First-principles data

When HfVO₄ in Cmmm (under 8 GPa) is calculated with PBEsol, the lattice constant a is 6.446 Å, the lattice constant b is 6.502 Å, the lattice constant c is 3.061 Å, the density is 7.596 g/cm³, the mean distance to the nearest neighbour is 1.929 Å and the shortest distance from Hf to its first shell of neighbours is 2.034 Å. Experiment gives SiO2 (P41212) a = 4.97, c = 6.93 Å (α-cristobalite, 298 K) and a density of 2.26 g/cm³ (cristobalite, X-ray density, phase in fly ash sintered at 1200 C, X-ray diffraction). When alpha-cristobalite silica is calculated with PBEsol, the lattice constant a is 5.047 Å, the lattice constant c is 7.037 Å, the density is 2.226 g/cm³, the mean distance to the nearest neighbour is 1.620 Å and the shortest distance from Si to another atom is 1.620 Å. As measured, NbP (I41md) has a = 3.34, c = 11.408 Å (β) and a density of 6.5 g/cm³ (tetragonal, 298 K). When niobium phosphide in I4₁md is calculated with PBEsol, the lattice constant a is 3.317 Å, the lattice constant c is 11.30 Å, the density is 6.616 g/cm³, the mean distance to the nearest neighbour is 2.518 Å, the shortest distance from P to its first shell of neighbours is 2.518 Å and the longest distance from P to its first shell of neighbours is 2.524 Å. We ran r2SCAN on Mg₁₄AlSb in P6̄m2 (remark: doubtful: the k-mesh, or the interpolation on it, may be too coarse) and found that its lattice constant a is 6.347 Å and its lattice constant c is 10.08 Å. When Mg₂SiGeN₄ in Pc ((010) plane strained biaxially by +0.75%) is calculated with PBEsol, the lattice constant a is 5.126 Å, the lattice constant b is 5.359 Å, the lattice constant c is 8.341 Å, the density is 3.764 g/cm³, the mean distance to the nearest neighbour is 1.850 Å and the shortest distance from Mg to its first shell of neighbours is 2.074 Å. In experiments on SnS2 (hexagonal, P-3m1), the density is 4.5 g/cm³. When tin disulfide in P4₂/mnm is calculated with PBEsol, the lattice constant a is 6.060 Å, the lattice constant c is 3.787 Å, the density is 4.367 g/cm³ and the mean distance to the nearest neighbour is 2.516 Å. We ran PBE on Co2NiSi6 in P-3m1 (+2.4% uniaxial strain along [0001]) and found that its lattice constant a is 3.781 Å, its lattice constant c is 9.594 Å, its density is 4.825 g/cm³, its mean distance to the nearest neighbour is 2.326 Å, its shortest distance from Si to its first shell of neighbours is 2.313 Å and its longest distance from Si to its first shell of neighbours is 2.715 Å. When Mg₂SnSiN₄ in I4̄ is calculated with LDA, the lattice constant a is 4.670 Å, the lattice constant c is 8.757 Å, the density is 4.373 g/cm³, the mean distance to the nearest neighbour is 1.873 Å, the shortest distance from Mg to its first shell of neighbours is 2.056 Å and the longest distance from Mg to its first shell of neighbours is 2.096 Å.